CaCo4(TeO3)4Cl2 (C2/c)
functional: r²SCAN+U+rVV10
field gradient Vzz (Ca): 3.41 ×10²¹ V/m²
field gradient's asymmetry (Ca): 0.95
quadrupole coupling size (Ca): 3.36 MHz
highest NQR line (Ca): 0.651 MHz
field gradient Vzz (Cl): -5.12 ×10²¹ V/m²
field gradient's asymmetry (Cl): 0.84

Ba2HfO4 (Pbam)
functional: r²SCAN+SOC
valence spin splitting: 0.00 meV
valence spin splitting coefficient α: 0.00 eV Å
conduction spin splitting: 0.00 meV
conduction spin splitting coefficient α: 0.00 eV Å

FeVO4·H2O (P-1)
functional: r²SCAN+U
net magnetic moment: 0.00 μB per atom

La3Mg3IrPd2 (P-62m)
functional: r2SCAN
wavelength (dip in reflectance): 510 nm
reflectance (dip in reflectance): 40 %

Ca3Ag4Al7 (C2/m)
functional: r2SCAN
bulk modulus: 70 GPa

UNi2Al3 (P6/mmm)
functional: r2SCAN
electrons per atom (filled shells, U 6d): 3.0
band centre from the Fermi level (filled shells, U 6d): -2.57 eV
electrons per atom (filled shells, U 5f): 2.8
band centre from the Fermi level (filled shells, U 5f): -0.64 eV
electrons per atom (filled shells, Ni 3d): 8.9
band centre from the Fermi level (filled shells, Ni 3d): -2.12 eV

Ba2ScIrO6 (Fm-3m)
functional: r2SCAN
electrons per atom (filled shells, O 2p): 5.1
band centre from the Fermi level (filled shells, O 2p): -3.55 eV

Y3ZnAl2 (P4/mmm)
functional: r2SCAN
states at the Fermi level per eV per atom of its element (Y 4d): 0.68
states at the Fermi level per eV per atom of its element (Zn 3d): 0.016
states at the Fermi level per eV per atom of its element (Al 3p): 0.17

Na2Li2PtO4 (C2/m)
functional: r2SCAN
hole mass (at 23° from [101]): 1.6 m_e
hole mass (along b): 3.1 m_e
hole mass (at 16° from [10−1]): 4.7 m_e

Sc3Cu (Cmcm)
functional: r2SCAN
volume: 21.3 Å³ per atom

SrCaLa2S4 (P2/m)
functional: r²SCAN+rVV10
resistivity times mean free path along worst axis: 25.9 ×10⁻¹⁶ Ω m²

C4H10O6Zn (C2/c)
functional: r²SCAN+rVV10 shifted to the HSE06 gap
refractive index at 589 nm (along a): 1.49
refractive index at 589 nm (along b): 1.58
refractive index at 589 nm (along c): 1.64

Na3ZnB5O10 (P21/c)
functional: r2SCAN
distance to the next valence band: 0.00 eV

In3SbTe2 (Immm)
functional: HSE06
calculated band gap with spin-orbit coupling: 0.00 eV

Ba2AgAu3Zn4 (P-4m2)
functional: r2SCAN
width of hyperbolic range: 0.00 eV
mean interband ε2 from 800 to 2500 nm: 36

CaPt2 (P63/mmc)
functional: r2SCAN
states at the Fermi level per eV per atom of its element (Ca 3d): 0.12
states at the Fermi level per eV per atom of its element (Pt 5d): 0.49

Mg6NiCu (Amm2)
functional: r2SCAN
colour CIELAB (L*): 90
colour CIELAB (a*): 1
colour CIELAB (b*): -1
colour CIELAB (C*): 1

Sc4PdGa (Cm)
functional: r2SCAN
volume: 21.2 Å³ per atom

C7H4AgBrO3 (P21/c)
functional: r²SCAN+rVV10
mean electron effective mass: 4.70 electron masses

Hf2ZrIn (I4/mmm)
functional: r2SCAN
permittivity at 633 nm (ε1): 4.5
permittivity at 633 nm (ε2): 22

Ta3WIr4 (Pmmm)
functional: r2SCAN
elastic constant (C44): 202 GPa
elastic constant (C55): 144 GPa
elastic constant (C66): 168 GPa

Cu3VSe4 (P-43m)
functional: r2SCAN
field gradient's asymmetry (Se): 0.00

Cs3Mn2Cl2F5 (I4/mmm)
functional: r²SCAN+U shifted to the HSE06 gap
refractive index at 589 nm (across c): 1.63
refractive index at 589 nm (along c): 1.64

Pd8Cu2Sn (C2/m)
functional: r2SCAN
field gradient Vzz (Cu): -0.77 ×10²¹ V/m²
field gradient's asymmetry (Cu): 0.28
quadrupole coupling size (Cu): 4.07 MHz
highest NQR line (Cu): 2.06 MHz
field gradient Vzz (Sn): 4.06 ×10²¹ V/m²
field gradient's asymmetry (Sn): 0.72